{"compound": "MnHoGe", "space_group": "Pnma", "method": "DFT (r2SCAN)", "solar-weighted absorptance of a planar surface [%]": 51, "luminous transmittance in daylight (200 nm film) [%]": 0.00, "−Re(ε)/Im(ε) at a wavelength of 555 nm": 0.00, "power reflection coefficient at 555 nm [%]": 48}
{"compound": "Ca2BaP2", "space_group": "P-3m1", "method": "DFT (r2SCAN)", "computed direct band gap [eV]": 1.82}
{"compound": "Ga7Li2", "space_group": "Cm", "method": "DFT (r2SCAN)", "computed VBM–CBM gap [eV]": 0.21}
{"compound": "Au13Li3", "space_group": "Im-3m", "method": "r²SCAN with the coupling to phonons", "Sommerfeld constant γ from r2SCAN [mJ/(mol K²)]": 14.36}
{"compound": "Al4Ag", "space_group": "R-3m", "method": "DFT (r2SCAN)", "atomic volume [A^3/atom]": 16.2}
{"compound": "BiSc2", "space_group": "P4/nmm", "method": "r²SCAN+rVV10", "remark": "the magnetic order is undecided", "net spin moment [μ_B/atom]": 0.16}
{"compound": "TaLaSi3", "space_group": "P63/mmc", "method": "DFT (r2SCAN)", "E_form [eV per atom]": -0.64}
{"compound": "Hf7CeO16", "space_group": "P-1", "method": "DFT (r2SCAN)", "E_form [eV per atom]": -3.76}